Calculated properties

SiC (silicon carbide) (P63mc), interstitial H at the Si core of the Frank partial of vacancy type, 4H polytype, b = 1/4[0001], line direction ⟨11-20⟩, fault plane (0001), lowest-energy core found, one defect every 12.3 Å along the line | HSE06 on r2SCAN geometries (remark: the same calculation in r2SCAN missed its lab check in Si) | dislocation binding energy for a Fermi level 0.59 eV above the valence band maximum, positive if attractive: 1.75 eV | dislocation binding energy for a Fermi level 2.27 eV above the valence band maximum, positive if attractive: 1.81 eV
Mo (molybdenum) (Im-3m), hafnium replacing molybdenum at the pure screw (1/2)⟨111⟩ dislocation, b = 1/2⟨111⟩, line direction ⟨111⟩, defect spacing of 8.1 Å along the line | RPBE on PBEsol geometries (remark: the same calculation in r2SCAN missed its lab check in other metals) | defect–dislocation binding energy, positive for attraction: 0.09 eV
Rh (Fm-3m), interstitial Rh at the 1/2⟨110⟩ 60° dislocation, Burgers vector 1/2⟨110⟩, line along ⟨110⟩, glide plane (111), one defect per 8.0 Å of line | RPBE on PBEsol geometries (remark: the same calculation in r2SCAN missed its lab check in other metals; may not be converged with the cell's size) | defect–dislocation binding energy, positive for attraction: 3.86 eV
Si (silicon) (Fd-3m), Mg_i at the 30° Shockley partial, Burgers vector 1/6⟨112⟩, line along ⟨110⟩, glide plane (111), core structure: glide set, with its core atoms paired along the line, one defect per 15.4 Å of line | HSE06 on r2SCAN geometries (remark: the same calculation in r2SCAN missed its lab check) | binding energy to the dislocation (positive = attractive) for a mid-gap Fermi level, charge state +1 at the core and +2 in the bulk: 1.02 eV | binding energy to the dislocation in charge state +2 (positive = attractive): 0.94 eV | binding energy to the dislocation in charge state +1 (positive = attractive): 1.37 eV